bixbyite In2O3 (Ia-3), N on O's site next to N on O's site, charge +2, spin 1, about C2 symmetry | PBEsol on HSE06 geometries (remark: such values missed their lab check; not corrected for spin contamination) | zero-field splitting D (spin-spin part only): 16413 MHz | size of the zero-field splitting E (spin-spin part only): 154 MHz
rock-salt magnesium oxide, nitrogen-on-oxygen substitution next to a nitrogen-on-oxygen substitution, Q = +2, S = 1, pseudo-D2h symmetry | HSE06 (remark: such values missed their lab check; not corrected for spin contamination; values under 150 MHz may be the supercell's) | zero-field splitting D (spin-spin part only): 23996 MHz | size of the zero-field splitting E (spin-spin part only): 42 MHz